Calculations on OH⁻-mediated Si–Ge bond scission in the SiGe model cluster Si(GeH<sub>3</sub>)(OH)<sub>2</sub>-GeH<sub>3</sub> in water (1 additional explicit water molecule(s), etchant 1 mol/L, associative pathway) with LC-ωPBE-D3(BJ)/SMD//B3LYP-D4 (remark: this method missed its lab check; with so few waters the barrier may be far off; ωB97M-V's barriers for Ge and SiGe are far above those from measured etch rates) yield a Gibbs energy barrier at 25 °C (largest rise from the reactants or any minimum reached first) of 52.0 kJ/mol and a log10 of the Eyring rate per bond in s⁻¹ (25 °C, 1 mol/L of etchant) of 3.7.
With ωB97M-V/C-PCM//B3LYP-D4, we obtain for the Si-O bond-breaking step in wet etching of low-k OSG (modeled by the Si(CH<sub>3</sub>)<sub>2</sub>(OH)-OSi(OH)<sub>3</sub> cluster) by H<sub>3</sub>PO<sub>4</sub> plus H<sub>3</sub>O⁺ in water (extra explicit H2O: 3, etchant: 1 M and preassociated, path: direct, adduct-free, not the lowest found) (remark: this method missed its lab check) a Gibbs energy barrier at 25 °C (largest rise from the reactants or any minimum reached first) of 113.1 kJ/mol.
Calculations on HF<sub>2</sub>⁻-mediated Ta–O bond scission in the Ta<sub>2</sub>O<sub>5</sub> model cluster TaO(OH)<sub>2</sub>-OTaO(OH)<sub>2</sub> in water (with 6 extra explicit water molecules and 1 M etchant, route where the new group first attaches to the metal) with r2SCAN-D4/SMD//B3LYP-D4 (remark: this method missed its lab check; rough, as its top isn't a saddle; the metal has fewer neighbors than in many solids, so may react far more easily than its film; the metal may hold too few waters; ωB97M-V's barriers on metals are below measured ones; forms with a further bridge, which can be much lower, were left out) yield a Gibbs energy barrier at 25 °C (largest rise from the reactants or any minimum reached first) of 62.3 kJ/mol and a log10 of the Eyring rate per bond in s⁻¹ (25 °C, 1 mol/L of etchant) of 1.9.
With ωB97M-V/C-PCM//B3LYP-D4, we obtain for Si–Si bond rupture in aqueous medium with OH⁻ as the etching species (silicon represented by the cluster SiH<sub>2</sub>(SiH<sub>3</sub>)–SiH<sub>3</sub>) (extra explicit waters: 2, etchant: 1 M, mechanism: associative) (remark: this method missed its lab check) a Gibbs energy barrier at 25 °C (largest rise from the reactants or any minimum reached first) of 37.8 kJ/mol and a log10 of the Eyring rate per bond in s⁻¹ (25 °C, 1 mol/L of etchant) of 6.2.
Calculations on the aqueous cleavage of the Si-O bond of SiH(CH<sub>3</sub>)<sub>2</sub>-OSiH<sub>3</sub> (a cluster model of a silylated oxide or low-k film) by water (+3 explicit H2O, pure H2O, direct, no adduct) with ωB97M-V/SMD//B3LYP-D4 (remark: this method missed its lab check) yield a Gibbs energy barrier at 25 °C (largest rise from the reactants or any minimum reached first) of 120.8 kJ/mol and a log10 of the Eyring rate per bond in s⁻¹ (25 °C, in pure water) of -8.4.
Calculations on the aqueous cleavage of the Si-C bond of SiF3-C≡CH (a cluster model of a low-k film, as made or after a plasma) by acid hydrolysis with H3O⁺ (associative alternative to the lowest reaction path identified, at 1 M etchant with 3 more explicit waters) with PBE0-D3(BJ)/SMD//B3LYP-D4 (remark: this method missed its lab check; probably too high, as the hydronium must stay beside the bond) yield a Gibbs energy barrier at 25 °C (largest rise from the reactants or any minimum reached first) of 128.2 kJ/mol.
With PBE0-D3(BJ)/SMD//B3LYP-D4, we obtain for hydrolytic Hf–N bond scission by H2O in aqueous solution (oxidised hafnium nitride surface modelled as a HfF<sub>3</sub>-NH<sub>2</sub> cluster) (hydrolytic cleavage in neat water with 3 additional explicit waters) (remark: this method missed its lab check; the metal has fewer neighbors than in many solids, so may react far more easily than its film; the metal may hold too few waters; ωB97M-V's barriers on metals are below measured ones) a Gibbs energy barrier at 25 °C (largest rise from the reactants or any minimum reached first) of 49.9 kJ/mol and a log10 of the Eyring rate per bond in s⁻¹ (25 °C, in pure water) of 4.1.
With ωB97M-V/C-PCM//B3LYP-D4, we obtain for the aqueous-phase oxidation of SiH(OH)<sub>2</sub>-SiH<sub>3</sub> (a model cluster for silicon) by ClO⁻ at the Si-Si bond (stepwise oxidation mechanism, 3 additional explicit waters, etchant concentration 1 mol/L) (remark: this method missed its lab check; only the oxidant's O transfer was searched, and its Cl transfer may be much faster) a Gibbs energy barrier at 25 °C (largest rise from the reactants or any minimum reached first) of 34.5 kJ/mol and a log10 of the Eyring rate per bond in s⁻¹ (25 °C, 1 mol/L of etchant) of 6.8.
With ωB97M-V/SMD//B3LYP-D4, we obtain for Si–Si bond rupture on H₂O attack in aqueous medium (silicon represented by the cluster SiH<sub>2</sub>(SiH<sub>3</sub>)–SiH<sub>3</sub>) (microsolvated by 6 additional waters, in pure water, associative channel, not the lowest located) (remark: this method missed its lab check) a Gibbs energy barrier at 25 °C (largest rise from the reactants or any minimum reached first) of 121.4 kJ/mol.
Calculations on the wet-etch step in which HF in water breaks the Si–Si bond of the SiF<sub>3</sub>-SiF<sub>3</sub> model of silicon (associative alternative to the lowest reaction path identified, at 1 M etchant with 3 more explicit waters) with r2SCAN-D4/SMD//B3LYP-D4 (remark: this method missed its lab check; rough, as a constrained structure stands in for a saddle) yield a Gibbs energy barrier at 25 °C (largest rise from the reactants or any minimum reached first) of 89.0 kJ/mol.
Calculations on the aqueous Si(OH)<sub>2</sub>F-OSi(OH)<sub>3</sub> + H<sub>3</sub>PO<sub>4</sub> reaction (Si–O cleavage, SiO<sub>2</sub> cluster model) (extra explicit waters: 6, etchant: 1 M, mechanism: associative) with LC-ωPBE-D3(BJ)/SMD//B3LYP-D4 (remark: this method missed its lab check) yield a Gibbs energy barrier at 25 °C (largest rise from the reactants or any minimum reached first) of 56.8 kJ/mol and a log10 of the Eyring rate per bond in s⁻¹ (25 °C, 1 mol/L of etchant) of 2.8.
Calculations on the hydrolysis of the Si-P bond of SiF<sub>3</sub>-PH<sub>2</sub> (a cluster model of phosphorus-doped silicon) in aqueous solution (extra explicit H2O: 3, medium: pure water, mechanism: associative) with ωB97M-V/SMD//B3LYP-D4 (remark: this method missed its lab check) yield a Gibbs energy barrier at 25 °C (largest rise from the reactants or any minimum reached first) of 48.6 kJ/mol and a log10 of the Eyring rate per bond in s⁻¹ (25 °C, in pure water) of 4.3.